Within HSE06+D3(BJ), Rh on the In site (Rh_In) (site 2 of 2) in epsilon-InSe (1 in 16) is found to have a calculated highest occupied to lowest unoccupied eigenvalue gap of 0.000 eV. Bi on the Sn site (Bi_Sn) (next to 3 S and 3 Se) in ZrSn₂S₂Se₄ (P3m1, No. 156) (1 in 8) was studied in SCAN0, where its calculated highest occupied to lowest unoccupied eigenvalue gap equals 0.000 eV. A neutral As-site vacancy (V_As) (next to 1 B) in Ga₃B₂As₅ (Imm2, No. 44) (50-atom cell) was studied in DFT-PBEsol (remark: doubtful: it relaxed to a cell whose proportions differ from the given one's by over 8%), where its calculated highest occupied to lowest unoccupied eigenvalue gap equals 0.000 eV. Within DFT (r2SCAN), Mg on the In site (Mg_In) (next to 4 Sb) in In₃AlAs₂Sb₂ (R3m, No. 160) (8.33% Mg) is found to have a calculated highest occupied to lowest unoccupied eigenvalue gap of 0.000 eV.